Calculated properties

compound  system  functional  remark  result
bare C54-phase TiSi2(001)  reaction Hf(NMe2)4 → C8H23HfN4* + H* (by C-H scission; Hf(NMe2)4 = tetrakis(dimethylamido)hafnium) at a full inhibitor layer of bis(dimethylamino)dimethylsilane (bound by SiMe2(NMe2)2 → SiC4H12N* + C2H6N*; 1.3 per nm²), 1.57 nm² slab cell, gas phase at 10 Pa  transition-state theory on rev-vdW-DF2//r²SCAN+rVV10  not checked against measurements; a product has no bond to the surface, and might desorb; assumes that the H is carried off; the slab has a lower form; with estimated vibrations  log10 of the site-normalised net rate (s⁻¹) at 150 °C, parallel reactions not considered -19.2; log10 of the site-normalised net rate (s⁻¹) at 250 °C, parallel reactions not considered -16.9; log10 of the site-normalised net rate (s⁻¹) at 350 °C, parallel reactions not considered -15.3
a-Al2O3 slab with 7.2 surface OH per nm²  reaction EtSH → SEt* + H* (by S-H scission; EtSH = ethanethiol), 1.11 nm² slab cell, gas phase at 10 Pa  transition-state theory on rev-vdW-DF2//r²SCAN+rVV10  this method missed its lab check on sticking probabilities; one patch of a glass that a learned potential made; the product can fall back, so it assumes a further step that takes 1 s; the slab has a lower form; with estimated vibrations  log10 of the site-normalised net rate (s⁻¹) at 150 °C, parallel reactions not considered -12.2; log10 of the site-normalised net rate (s⁻¹) at 250 °C, parallel reactions not considered -12.5; log10 of the site-normalised net rate (s⁻¹) at 350 °C, parallel reactions not considered -12.8; log10 of the site-normalised net rate (s⁻¹) at 450 °C, parallel reactions not considered -12.9
OCH3-terminated α-cristobalite SiO2(101) (4.9 OCH3/nm²)  reaction OMe* + SiMe3(NMe2) → NMe2* + SiMe3(OMe) (SiMe3(NMe2) = (dimethylamino)trimethylsilane), 1.63 nm² slab cell, gas phase at 10 Pa  transition-state theory on rev-vdW-DF2//r²SCAN+rVV10  this method missed its lab check on sticking probabilities; a lower, reacted state exists  log10 of the site-normalised net rate (s⁻¹) at 150 °C, parallel reactions not considered -23.7; log10 of the site-normalised net rate (s⁻¹) at 250 °C, parallel reactions not considered -20.1; log10 of the site-normalised net rate (s⁻¹) at 350 °C, parallel reactions not considered -17.6; log10 of the site-normalised net rate (s⁻¹) at 450 °C, parallel reactions not considered -15.8
amorphous TiO2 with 4.1 OH per nm²  reaction HfCp(NMe2)3 → Hf(C5H5)(NMe2)2* + NMe2* (HfCp(NMe2)3 = (cyclopentadienyl)tris(dimethylamido)hafnium), 1.46 nm² cell, gas at 10 Pa  transition-state theory on rev-vdW-DF2//r²SCAN+rVV10  this method missed its lab check on sticking probabilities; a higher saddle may lie on the way; one patch of a glass that a learned potential made; the adsorbed molecule has a nearly broken bond; the product can fall back, so it assumes a further step that takes 1 s; with estimated vibrations  log10 of the site-normalised net rate (s⁻¹) at 150 °C, parallel reactions not considered 0.5; log10 of the site-normalised net rate (s⁻¹) at 250 °C, parallel reactions not considered -3.1; log10 of the site-normalised net rate (s⁻¹) at 350 °C, parallel reactions not considered -5.5; log10 of the site-normalised net rate (s⁻¹) at 450 °C, parallel reactions not considered -7.2
amorphous Si3N4 surface with 4.3 NH2 nm⁻² and 4.3 NH nm⁻²  reaction N-H* + MoOF4 → N-MoOF3* + HF at a full inhibitor layer of acetylacetone (enol) (bound by Hacac + NH2* → C5H7O2* + NH3; 3.4 per nm²), less one molecule per cell,, 1.16 nm² slab cell, gas phase at 10 Pa  transition-state theory on HSE06-D3(BJ)//r²SCAN+rVV10  not checked against measurements; its edge-sharing tetrahedra may be unusually reactive; one patch of a glass that a learned potential made; the slab has a lower form; with estimated vibrations  log10 of the site-normalised net rate (s⁻¹) at 250 °C, parallel reactions not considered -6.8; log10 of the site-normalised net rate (s⁻¹) at 400 °C, parallel reactions not considered -5.4; log10 of the site-normalised net rate (s⁻¹) at 550 °C, parallel reactions not considered -4.4
bare platinum(111)  reaction Hacac → acac* + H* (by O-H scission; Hacac = acetylacetone (enol)), 1.07 nm² slab cell, gas phase at 10 Pa  transition-state theory on r²SCAN+rVV10  this method missed its lab check on sticking probabilities; assumes that the H is carried off; its electronic state is in doubt  log10 of the site-normalised net rate (s⁻¹) at 150 °C, parallel reactions not considered 4.4; log10 of the site-normalised net rate (s⁻¹) at 250 °C, parallel reactions not considered 4.4; log10 of the site-normalised net rate (s⁻¹) at 350 °C, parallel reactions not considered 4.3; log10 of the site-normalised net rate (s⁻¹) at 450 °C, parallel reactions not considered 4.3
bare TiN(100) surface  reaction thiophene → C4H4S* (with its ring open), 1.16 nm² slab cell, gas phase at 10 Pa  transition-state theory on r²SCAN+rVV10  this method missed its lab check on sticking probabilities; the product can fall back, so it assumes a further step that takes 1 s  log10 of the site-normalised net rate (s⁻¹) at 150 °C, parallel reactions not considered -3.8; log10 of the site-normalised net rate (s⁻¹) at 250 °C, parallel reactions not considered -4.7; log10 of the site-normalised net rate (s⁻¹) at 350 °C, parallel reactions not considered -6.0; log10 of the site-normalised net rate (s⁻¹) at 450 °C, parallel reactions not considered -7.0
a-HfO2 slab with 6.7 surface OH per nm²  reaction O-[C5H13O2Si]* + Ru(EtCp)2 → O-Ru(EtCp)* + [C5H13O2Si]EtCp* (Ru(EtCp)2 = bis(ethylcyclopentadienyl)ruthenium) at a full inhibitor layer of trimethoxy(propyl)silane (bound by Si(nPr)(OMe)3 + H* → SiC5H13O2* + CH4O; 2.5 per nm²), less one molecule per cell,, 1.19 nm² slab cell, gas phase at 10 Pa  transition-state theory on ωB97M-V//r²SCAN+rVV10  not checked against measurements; from a constrained structure, not a true saddle; one patch of a glass that a learned potential made; the final products' energy is unknown; with estimated vibrations  log10 of the site-normalised net rate (s⁻¹) at 150 °C, parallel reactions not considered -61.3; log10 of the site-normalised net rate (s⁻¹) at 250 °C, parallel reactions not considered -49.9; log10 of the site-normalised net rate (s⁻¹) at 350 °C, parallel reactions not considered -42.2
bare ruthenium(0001)  reaction Ru(C6H6)(chd) → C12H13Ru* + H* (by C-H scission; Ru(C6H6)(chd) = (benzene)(1,3-cyclohexadiene)ruthenium), 1.01 nm² slab cell, gas phase at 10 Pa  transition-state theory on r²SCAN+rVV10  this method missed its lab check on sticking probabilities; assumes that the H is carried off; crowded by its periodic images; the adsorbed molecule has a nearly broken bond  log10 of the site-normalised net rate (s⁻¹) at 150 °C, parallel reactions not considered 4.1; log10 of the site-normalised net rate (s⁻¹) at 250 °C, parallel reactions not considered 4.2; log10 of the site-normalised net rate (s⁻¹) at 350 °C, parallel reactions not considered 4.1; log10 of the site-normalised net rate (s⁻¹) at 450 °C, parallel reactions not considered 4.1
bare tungsten(110)  reaction CH3O3S* + H2 → MeSO3H + H* at a full inhibitor layer of methanesulfonic acid (bound by MeSO3H → CH3SO3* + ½ H2; 6.1 per nm²), 1.48 nm² slab cell, gas phase at 10 Pa  transition-state theory on rev-vdW-DF2//r²SCAN+rVV10  r2SCAN+rVV10 missed its lab check on layers' densities and losses; a higher saddle may lie on the way; the loss may only thin the layer  log10 of the site-normalised net rate (s⁻¹) at 150 °C, parallel reactions not considered -9.4; log10 of the site-normalised net rate (s⁻¹) at 250 °C, parallel reactions not considered -7.0; log10 of the site-normalised net rate (s⁻¹) at 350 °C, parallel reactions not considered -5.3; log10 of the site-normalised net rate (s⁻¹) at 450 °C, parallel reactions not considered -4.1
amorphous MoO3 with 4.1 OH per nm² (a model of molybdenum's native oxide)  reaction [C2H5O]* + Hf(NMe2)4 → NMe2* + [C2H5O]Hf(NMe2)3 (Hf(NMe2)4 = tetrakis(dimethylamido)hafnium) at a full inhibitor layer of ethanol (bound by EtOH + OH* → C2H5O* + H2O; 3.4 per nm²), 1.46 nm² cell, gas at 10 Pa  transition-state theory on r²SCAN+rVV10  not checked against measurements; from a constrained structure, not a true saddle; one patch of a glass that a learned potential made; with estimated vibrations  log10 of the site-normalised net rate (s⁻¹) at 150 °C, parallel reactions not considered 4.1; log10 of the site-normalised net rate (s⁻¹) at 250 °C, parallel reactions not considered 4.1; log10 of the site-normalised net rate (s⁻¹) at 350 °C, parallel reactions not considered 4.0
bare Mo(110)  reaction Mo(NtBu)2(NMe2)2 → Mo(NtBu)2(NMe2)* + NMe2* (Mo(NtBu)2(NMe2)2 = bis(tert-butylimido)bis(dimethylamido)molybdenum) at a full inhibitor layer of butylphosphonic acid (bound by BuPO3H2 → PC4H10O3* + ½ H2; 5.9 per nm²), 1.54 nm² cell, gas at 10 Pa  transition-state theory on optB88-vdW//r²SCAN+rVV10  not checked against measurements; a structure isn't fully relaxed; a surface atom is drawn up, over an unknown barrier; an inhibitor lifts off the surface, over an unknown barrier; from a constrained structure, not a true saddle; includes a rearrangement of the surface; its electronic state is in doubt; the final products' energy is unknown; the inhibitors move aside, over an unknown barrier; with estimated vibrations  log10 of the site-normalised net rate (s⁻¹) at 150 °C, parallel reactions not considered -47.9; log10 of the site-normalised net rate (s⁻¹) at 250 °C, parallel reactions not considered -40.2; log10 of the site-normalised net rate (s⁻¹) at 350 °C, parallel reactions not considered -34.9
hydroxylated m-ZrO2(-111) with 4.5 bridging OH/nm²  reaction O-H* + Ru(tmm)(CO)3 → O-Ru(CO)3(tmm·H)* (Ru(tmm)(CO)3 = tricarbonyl(trimethylenemethane)ruthenium) at a full inhibitor layer of acetylacetone (enol) (bound by Hacac + OH* → C5H7O2* + H2O; 3.0 per nm²), 1.33 nm² slab cell, gas phase at 10 Pa  transition-state theory on r²SCAN+rVV10  not checked against measurements; from a constrained structure, not a true saddle; the final products' energy is unknown; with estimated vibrations  log10 of the site-normalised net rate (s⁻¹) at 150 °C, parallel reactions not considered -36.0; log10 of the site-normalised net rate (s⁻¹) at 250 °C, parallel reactions not considered -29.2; log10 of the site-normalised net rate (s⁻¹) at 350 °C, parallel reactions not considered -24.6
bare copper(111)  reaction HfCp(NMe2)3 → Hf(NMe2)3* + C5H5* (HfCp(NMe2)3 = (cyclopentadienyl)tris(dimethylamido)hafnium), 0.88 nm² slab cell, gas phase at 10 Pa  transition-state theory on rev-vdW-DF2//r²SCAN+rVV10  this method missed its lab check on sticking probabilities; a lower path may exist; crowded by its periodic images; the product can fall back, so it assumes a further step that takes 1 s; with estimated vibrations  log10 of the site-normalised net rate (s⁻¹) at 150 °C, parallel reactions not considered -9.2; log10 of the site-normalised net rate (s⁻¹) at 250 °C, parallel reactions not considered -8.5; log10 of the site-normalised net rate (s⁻¹) at 350 °C, parallel reactions not considered -8.2; log10 of the site-normalised net rate (s⁻¹) at 450 °C, parallel reactions not considered -9.0
w-CoO(0001) with a bridging OH density of 5.7 × 10¹⁴ cm⁻² (Co native oxide model)  reaction O-H* + MoO2Cl2 → O-MoO2Cl* + HCl at a full inhibitor layer of acetic acid (bound by AcOH + OH* → C2H3O2* + H2O; 5.7 per nm²), less one molecule per cell,, 1.40 nm² slab cell, gas phase at 10 Pa  transition-state theory on rev-vdW-DF2//r²SCAN+rVV10  not checked against measurements; a higher saddle may lie on the way; this method nearly closes the oxide's gap; with estimated vibrations  log10 of the site-normalised net rate (s⁻¹) at 250 °C, parallel reactions not considered 4.2; log10 of the site-normalised net rate (s⁻¹) at 400 °C, parallel reactions not considered 4.2; log10 of the site-normalised net rate (s⁻¹) at 550 °C, parallel reactions not considered 4.1
bare Co(0001)  reaction [C6H5N]H* + Hf(NMe2)4 → [C6H5N]Hf(NMe2)3* + HNMe2 (Hf(NMe2)4 = tetrakis(dimethylamido)hafnium) at a full inhibitor layer of aniline (bound by aniline → C6H6N* + ½ H2; 2.0 per nm²), 1.47 nm² cell, gas at 10 Pa  transition-state theory on rev-vdW-DF2//r²SCAN+rVV10  not checked against measurements; an unconfirmed saddle; the separated products may be too high; with estimated vibrations  log10 of the site-normalised net rate (s⁻¹) at 150 °C, parallel reactions not considered -5.2; log10 of the site-normalised net rate (s⁻¹) at 250 °C, parallel reactions not considered -5.3; log10 of the site-normalised net rate (s⁻¹) at 350 °C, parallel reactions not considered -5.2